hydroxylated bixbyite Y2O3(111), with 3.1 bridging OH per nm², etch step *Y + *OH + HF(g) + HF(g) → *Y-F + HF(g) + H2O(g) (HF turning OH into H2O, with a second HF as the proton's relay), cell area 1.94 nm² by r²SCAN+rVV10 => length of the newly formed Y-F bond in the product 2.35 angstrom